Calculated properties

We ran PBE+D3 on MgSbSe₃ (R-3) and found that its formation enthalpy is -0.46 eV per atom.
When Li3PS4 (I-42m) (+2% uniaxial strain along [110]) is calculated with DFT-r2SCAN (remark: doubtful), the harmonic mean of the directional hole effective masses is 1.315 mₑ.
We ran DFT-PBEsol on intermetallic Hf₂FePt₃ (R-3m) and found that its lattice parameter a is 5.242 Å, its c is 12.18 Å, its ρ_calc is 17.16 g/cm³ and its average nearest-neighbor distance is 2.661 Å.
When Al₂NP (R-3m) (under uniaxial strain of +1.5% in the [1-100] direction) is calculated with DFT-r2SCAN, the mean density of states in a window of roughly ±0.2 eV centred on EF is 0.178 states/eV per atom and the average Fermi velocity is 8.418 10⁵ m/s.
We ran DFT-PBEsol on monoclinic ZrO₂ and found that its average Zr-site bond length (7 nearest neighbors) is 2.150 Å.
When SrSeO₄ (F-43m) is calculated with HSE06@PBE, the computed direct band gap is 4.784 eV.
We ran DFT-PBE on intermetallic Nb₂VNi₉ (P6₃mc) and found that its computed gap between occupied and unoccupied bands at the sampled k-points (may overestimate the band gap, reported as 0 below 0.1 eV) is 0.00 eV.
When WSnSi (Cm) is calculated with DFT (LDA), the formation enthalpy is 0.08 eV per atom.